DFT results

4H-SiC (space group P63mc), S on C's site next to interstitial C, on the hexagonal site of C, net spin 0 μB at charge 0 and 1 μB at charge -1
functional: DD-r2SCAN + one-dimensional multiphonon theory with HSE06 coupling
remark: it has rearranged away from the named sites; from an extrapolated curve; such values missed their lab check badly, and real capture can be far faster
direct non-radiative multiphonon capture cross-section for electrons at room temperature, defect initially in charge state 0: 3.2e-14 cm²